First-principles data

Calculations on the Cr-Rh compound CrRh5 in C2/m, no. 12 with r²SCAN yield a ΔEf of -0.08 eV atom⁻¹.
Calculations on B1 baria with derived from a search for surface states (r²SCAN) yield a surface band gap as a percentage of the bulk gap at the semi-local level of 100 %.
With r²SCAN+rVV10, we obtain for rock-salt YSb in Fm-3m a theoretical density of 5.92 g/cm^3, an energy relative to competing phases of -293 meV per atom, a cohesive energy per atom of 4.97 eV atom⁻¹ and a total DOS at the Fermi energy of 0.11 per eV per atom. In the lab, YSb (Fm-3m) shows a density of 5.97 g/cm³ (298 K) and a cohesive energy of 911 kJ/mol (heats of formation).
Calculations on the (001) surface of GeTe3 in P1 with r²SCAN+rVV10 yield a γ_surf of 0.32 J m⁻².
Calculations on Cd3Zn12RuSe16 (cadmium zinc ruthenium selenide) in I-42m, no. 121 with r²SCANh yield a mean atomic volume of 23.8 A^3/atom.
Calculations on the (20-21) face of NiAs-type chromium monoantimonide with r²SCAN yield a γ_surf of 1.16 J m⁻².
Calculations on the (010) surface of MgZnNiMnTi4O12 in P1 with r²SCAN+U yield an energy of adsorption of H2O at a metal or metalloid ion site of -1.14 eV, an energy of adsorption of NH3 at a metal or metalloid ion site of -1.34 eV and a ΔΔE_ads(H2O − NH3) at a metal/metalloid ion site of 0.20 eV.
With r²SCAN, we obtain for the (011) surface of Ca2AgAu2 in Immm a γ_surf of 0.77 J m⁻².